Simulation summary

At the DFT-PBEsol level, a Cu atom occupying a Co lattice site (Cu_Co) in SrVCoP2 (I-4m2) (site fraction 1/5) shows a substitutional energy of 0.43 eV.

At the DFT-HSE06 level, the (11-20) face of NaCuBrI (P3m1) (8.7 Å thick) shows a VBM depth below vacuum of 5.69 eV.

At the DD-r2SCANH level, a P atom occupying a Se lattice site (P_Se) in Ag3NO3Se (R3c) (site fraction 1/4) shows a calculated HOMO-LUMO gap of 0.000 eV, a total spin magnetic moment of the cell of 1 μB and a maximum local spin moment of 0.318 μB.

At the DFT-PBEsol level, Bi substituting for Si in Sn3Si3N8 (P-6) (1 in 6) (remark: doubtful) shows a total spin magnetic moment of the cell of 0.312 μB and a maximum local spin moment of 0.060 μB.

At the SevenNet-l3i5 (machine-learned potential) level, NbTa7Mo (Imm2) shows a heat of formation of -0.04 eV per atom.

At the DFT-r2SCAN level, BaSnNb2O8 (C2/m) shows a calculated smallest direct gap of 4.931 eV.

At the DFT-r2SCAN level, the (11-20) face of Na3LuCl6 (R-3) (14.0 Å thick) shows an EA of 2.07 eV.

According to rVV10, a neutral Ta vacancy (V_Ta) (site 1 of 2) in Hf3Ta2S5Se5 (P3m1) (supercell size: 45 atoms) has an electronic density of states near the Fermi level (within about 0.4 eV) of 0.269 states/eV per atom.

At the DFT-HSE06 level, a neutral Pb vacancy (V_Pb) in La5Pb3Se (P63/mcm) (36 atoms per supercell, pure elements as reference) (remark: doubtful: it includes the strain energy of another functional's geometry) shows an energy of formation of 3.30 eV.

At the PET-OMat-S (machine-learned potential) level, a neutral Ni vacancy in Hf2NiSi2 (C2/m) (30-atom cell, from the pure elements) shows an energy of formation of 2.02 eV.

At the r2SCAN+D3(BJ)-ATM level, a neutral Al vacancy (V_Al) (site 4 of 5) in GaAl5P2As4 (P3m1) (48 atoms per supercell, pure elements as reference) (remark: doubtful: it includes the strain energy of another functional's geometry) shows an energy of formation of 5.01 eV.

At the HISS+SOC level, the (100) face of MgCd2Hg2S5 (I-4m2) (8.3 Å thick) shows a calculated VBM–CBM gap of 2.68 eV.

At the DFT-HSE06 level, the (110) face of Cs2LuAgF6 (Fm-3m) (12.9 Å thick) shows a calculated VBM–CBM gap of 4.42 eV.

According to HSE12s, a (110) thin film of TiPt2Al (about 8 Å thick, with indium in place of the outermost aluminum) has an electronic density of states near the Fermi level (within about 0.2 eV) of 0.471 states/eV per atom, a spin polarisation near the Fermi level of 1.43 % and a maximum local spin moment of 1.045 μB.

According to HISS, Zr4GaSnC2 (P-6m2) has an electronic density of states near the Fermi level (within about 0.4 eV) of 0.252 states/eV per atom.

According to DFT-PBEsol, the (100) face of CaZnPtGe2 (I-4m2) (8.3 Å thick) has an electronic density of states near the Fermi level (within about 0.2 eV) of 0.425 states/eV per atom.

At the DFT-r2SCAN level, Sc2Pd4Zn3 (C2/m) shows an electronic density of states near the Fermi level (within about 0.4 eV) of 0.340 states/eV per atom.

At the HISS level, the (001) face of perovskite LaYO3 (11.7 Å thick) shows an EA of 1.37 eV.

According to DFT-r2SCAN, Li substituting for Zn (site 3 of 3) in SrZn3 (C2/m) (1 in 27) has a unit cell dimension a of 9.824 Å, a lattice parameter b of 5.679 Å, a c-axis lattice parameter of 9.363 Å, an average of the 7 shortest interatomic distances from the doping site of 2.831 Å and a relative variation of the volume per atom of 0.725 %.

According to DFT-PBEsol, a (101) film of Ti3MoCo2 (about 9 Å thick ({310} on the underlying cubic axes), with Rh for the outermost Co) has a net magnetic moment μ of 0.16 Bohr magnetons per atom.

At the rev-vdW-DF2 level, the (100) face of AuCu (I41/amd) (11.3 Å thick) (remark: doubtful) shows an electronic density of states near the Fermi level (within about 0.2 eV) of 0.355 states/eV per atom.

According to revTPSS, a neutral Cs vacancy (V_Cs) in Cs2N3Br (P4/mbm) (24 atoms per supercell, pure elements as reference) (remark: doubtful: it includes the strain energy of another functional's geometry) has an energy of formation of 3.92 eV.

According to DFT-r2SCAN, the (100) surface of BaAu2GaAl (I-4m2) (6.7 Å film) has an electronic density of states near the Fermi level (within about 0.2 eV) of 0.474 states/eV per atom.

At the DFT-r2SCAN level, neutral antisite Pt on the Si sublattice (Pt_Si) in PtGaSi (P4/nmm) (supercell size: 24 atoms) shows an electronic density of states near the Fermi level (within about 0.4 eV) of 0.348 states/eV per atom.